TiCo2Al [P4/mmm]
functional: hybrid DFT (HSE06)
density of states N(E) averaged over approximately EF ± 0.2 eV: 0.455 states/eV per atom
average Fermi velocity: 3.961 10⁵ m/s

Sc2CoGa [P4/mmm]
functional: DFT (LDA)
density of states N(E) averaged over approximately EF ± 0.2 eV: 0.661 states/eV per atom
average Fermi velocity: 3.739 10⁵ m/s
arithmetic mean of the Voigt and Reuss shear moduli: 43.86 GPa
Young's modulus E in the Hill approximation: 116.5 GPa
elastic constant C11: 157.8 GPa
elastic constant C12: 100.3 GPa

UReB3 [P63/mmc]
functional: r2SCAN+SOC
density of states N(E) averaged over approximately EF ± 0.2 eV: 0.802 states/eV per atom

ordered Mg0.2Hg0.8Se0.4Te0.6 [C2/m]
functional: DFT-PBEsol
density of states N(E) averaged over approximately EF ± 0.2 eV: 0.446 states/eV per atom